Simulation summary

Task: estimate the r2SCAN+rVV10 with HSE06 band edges result for Ir(001)/Sr-ended SrZrO₃(101).
Answer: electron barrier 1.96 eV

Task: estimate the r2SCAN+rVV10 result for TaB₂(0001) deposited on SrMg₂N₂(0001).
Answer: shortest distance across 2.41 Å and interface dipole 2.92 eV

Task: estimate the r²SCAN result for MoNiP₂ (space group P6₃/mmc).
Answer: formation energy -0.63 eV/atom

Q: What does r2SCAN with HSE06 band edges give for Tc₃Al on a-ZrO₂ (remark: a learned potential made the glass; doubtful)?
A: The hole barrier is 3.87 eV.

Task: estimate the HSE result for K₂Cd₃F₈ (space group R3̄m).
Answer: calculated least direct gap 5.82 eV

Q: What does r²SCAN give for IrPd2 (space group Cmcm)?
A: The density is 15.36 g/cm³, the energy above competing phases is 146 meV/atom, the cohesive energy is 4.96 eV/atom and the states at Fermi level is 1.26 per eV per atom.

Task: estimate the r2SCAN+rVV10 result for Bi(0001) deposited on hexagonal BN(0001).
Answer: shortest distance across 3.60 Å and interface dipole 0.320 eV

Q: What does HSE06+SOC give for AlAsSb (Sb content 37.5%)/InAlAs (In content 56.25%), coherently strained to (001)-oriented InP?
A: The electron barrier from the first layer into the second is -0.386 eV, the hole barrier from the first layer into the second is 0.157 eV, the calculated first layer's gap is 1.52 eV and the calculated second layer's gap is 1.29 eV.

Task: estimate the r²SCAN result for LiCo3Ga4 (space group Im-3m).
Answer: volume 11.9 Å³/atom

Task: estimate the r2SCAN+rVV10 with HSE06 band edges result for a LiC(011)/Rb₂HgO₂(001) junction.
Answer: valence offset (film less substrate) -0.418 eV and conduction offset (film less substrate) 0.832 eV

Q: What does r2SCAN+rVV10 give for MoP(101̄1) deposited on SnSe(010) (Cmcm) (remark: this method failed a lab check: work of separation)?
A: The work of separation is 1.51 J/m².

Q: What does r2SCAN+rVV10 give for LaOBr on PtO2?
A: The binding energy is 13.0 meV/Å², the spacing is 3.02 Å and the interface dipole is -0.114 eV.

Q: What does r²SCAN give for Li₃Au₃Sn₂ (space group P4̄m2)?
A: The density is 9.95 g/cm³, the energy above competing phases is 24 meV/atom, the cohesive energy is 3.12 eV/atom and the states at Fermi level is 0.26 per eV per atom.

Q: What does r2SCAN with HSE06 band edges give for Hf₃Sc on a-SiO₂ (remark: a learned potential made the glass; doubtful)?
A: The hole barrier is 5.74 eV.

Task: estimate the r2SCAN+rVV10 result for Pna21 CdP2(100) on R-3m KLuS2(10-14).
Answer: work of separation 0.488 J/m², shortest distance across 2.57 Å and interface dipole 0.706 eV

Task: estimate the r2SCAN+rVV10 result for BaNbO₃(100) deposited on YZn(100), fit 3.
Answer: work of separation 2.49 J/m², shortest distance across 2.40 Å and contact potential -0.787 eV